Computed values

B2 PdAl, at the lattice parameters of PdGa by HSE06 hybrid DFT → elastic constant C44 73.83 GPa, Poisson's ratio (Hill average) 0.336, longitudinal speed of sound in a polycrystal 5.293 km/s, transverse speed of sound in a polycrystal 2.629 km/s, elastic Debye temperature 358.6 K